{"compound": "cubic Ta", "space_group": "Im-3m", "system": "cobalt interstitial defect", "method": "PBEsol on r2SCAN geometries", "remark": "not checked against measurements", "solution energy (against bulk Co) [eV]": 2.61}
{"compound": "cubic AlRu", "space_group": "Pm-3m", "system": "argon interstitial defect, most stable site, Ar next to 4 Al and 4 Ru, Ar taken from Ar gas", "method": "r2SCAN+rVV10 on rescaled r2SCAN geometries", "remark": "not checked against measurements; the small cell strains the interstitial, raising its energy", "solution energy (without zero-point energy) [eV]": 11.56, "solution energy (with zero-point energy from r2SCAN) [eV]": 11.62}
{"compound": "Si36O75H6 model of amorphous SiO2 with a 1:6 OH-to-Si ratio", "system": "one NH3 molecule, at one cell's lowest site, centred 1.99 Å from the nearest atom of the undisturbed glass, closest contact N to H 1.57 Å", "method": "r2SCAN on r2SCAN+rVV10 geometries", "remark": "not checked against measurements; the glass is a bond-switching model", "solution energy (from the free gas, negative if bound) [eV]": -0.51}
{"compound": "hexagonal Ru", "space_group": "P6_3/mmc", "system": "Br–vacancy complex, Br next to 12 Ru, including the vacancy's formation, Br taken from Br2 gas", "method": "r²SCAN", "remark": "not checked against measurements", "solution energy (without zero-point energy) [eV]": 4.07, "solution energy (with zero-point energy) [eV]": 4.08}